DFT results

## NH₂NH on N(CH₃)₂/Mo(110) at a precoverage of 2.7 N(CH₃)₂/nm², cell cross-section 1.12 nm^2
rev-vdW-DF2 results
shortest bond from adsorbate N to surface Mo: 2.15 Å
N-H bond length within the adsorbate: 1.03 Å
N-N bond length within the adsorbate: 1.46 Å